Computed values

r2SCAN+U gives Ca₈La₈Fe₈Sn₇AsO₄₈ (No. 1) a modulus of rigidity (G) of 72 GPa and a Young's modulus of 189 GPa.
r²SCAN predicts that Nb₃Mo₂Ru (No. 123) has a modulus of rigidity (G) of 74 GPa and a Young's modulus of 201 GPa.